When an O atom (bonded to 2 In and 1 Zn; 2.95 Å from the defect) at an O vacancy holding one H (charge -1; as H on metal; the missing O was bonded to 1 In, 2 Ga and 1 Zn; nearest metals Zn at 1.8 Å, Ga at 2.2 Å, Ga at 2.4 Å, In at 2.5 Å and Ga at 2.9 Å) in amorphous InGaZnO$_4$ (a-InGaZnO$_4$) is calculated with LAK on r²SCAN geometries (remark: such values missed their lab check; a learned potential made the glass; it may ionize in a larger cell; metals trap two of the electrons, and in HSE06 such forms are almost never as stable as charge +1; includes a lasting rearrangement of the glass), the C_Q (e²qQ/h) of ¹⁷O is 4.93 MHz.